Calculated properties

Compound	Symmetry	Case	Theory	Longitudinal elastic constant supplied to AMSET [GPa]
Cd2MgS3	Cmc2_1, No. 36	-	strained cells' stresses (r²SCAN+rVV10)	85
O14SrTa8	Pbam, No. 55	-	strained cells' stresses (r²SCAN)	361
AsSe2	P21	temperature: 600, carriers: holes, doping: 19	strained cells' stresses (r²SCAN+rVV10)	33
AsS2Sb2	C2/m, No. 12	-	strained cells' stresses (r²SCAN+rVV10)	63
caesium silver bismuth chloride double perovskite	-	-	strained cells' stresses (r²SCAN)	42
Sc3InS6	R3	-	strained cells' stresses (r²SCAN)	133
chalcopyrite CdSnP2	I-42d	-	strained cells' stresses (r²SCAN+rVV10)	109
AlSbTeZn	Pmn2_1, No. 31	temperature: 600, bands: hse06, carriers: holes, doping: 19	strained cells' stresses (r²SCAN+rVV10)	91